Calculated properties

Q: What does r2SCAN meta-GGA give for Sc4Ni2Zn5 (P2/m)?
A: The states at the Fermi level per eV per atom of its element (Sc 3d) is 0.86, the states at the Fermi level per eV per atom of its element (Ni 3d) is 0.27 and the states at the Fermi level per eV per atom of its element (Zn 3d) is 0.009.

Task: estimate the r²SCAN+rVV10 result for SrCuBiAs (P4/nmm).
Answer: plasma frequency 5.59 eV, rms Fermi velocity 8.43 ×10⁵ m/s, resistivity times mean free path 15.1 ×10⁻¹⁶ Ω m², lowest plasma frequency 1.53 eV, highest plasma frequency 6.76 eV and resistivity times mean free path along best axis 10.5 ×10⁻¹⁶ Ω m²

Q: What does r2SCAN meta-GGA give for the 119Sn Mössbauer spectrum of Pd6Ag5Sn (P2/m)?
A: The isomer shift against CaSnO3 or SnO2 (Sn) is 1.61 mm/s, the quadrupole splitting (Sn) is 0.46 mm/s, the field gradient Vzz (Sn) is -5.41 ×10²¹ V/m² and the field gradient's asymmetry (Sn) is 0.36.

Task: estimate the r2SCAN meta-GGA result for Ba2Pt6GaSb (C2/m).
Answer: electrons per atom (filled shells, Ga 4p) 2.4, band centre from the Fermi level (filled shells, Ga 4p) -3.41 eV, electrons per atom (filled shells, Sb 5s) 1.6, band centre from the Fermi level (filled shells, Sb 5s) -10.59 eV, electrons per atom (filled shells, Sb 5p) 3.5 and band centre from the Fermi level (filled shells, Sb 5p) -4.29 eV

Q: What does r2SCAN meta-GGA give for Ag7S2ClF2 (Imm2)?
A: The energy above hull is 36 meV/atom, the cohesive energy is 2.96 eV/atom and the density is 6.85 g/cm³.

Task: estimate the r2SCAN meta-GGA result for Ba5Si4 (C2/m).
Answer: shear modulus 17.7 GPa, Young's modulus 44.3 GPa, Poisson ratio 0.25, density 4.39 g/cm³, hydrostatic bulk modulus 26.8 GPa and universal anisotropy index 1.8

Task: estimate the r²SCAN+rVV10 result for SrPb2As2 (R-3m).
Answer: sunlight absorbed by an opaque piece 57 %, daylight through a 10 nm film 27 %, width of hyperbolic range 0.00 eV and mean interband ε2 from 800 to 2500 nm 3.2

Q: What does r2SCAN meta-GGA give for ScTi6Sn4 (R-3m) (remark: metallic, and in good metals electrons carry most of the heat)?
A: The bulk over shear modulus is 1.98, the longitudinal sound speed is 5.26 km/s, the transverse sound speed is 2.89 km/s, the mean sound speed is 3.22 km/s, the Debye temperature is 354 K and the minimum lattice thermal conductivity is 0.84 W/(m K).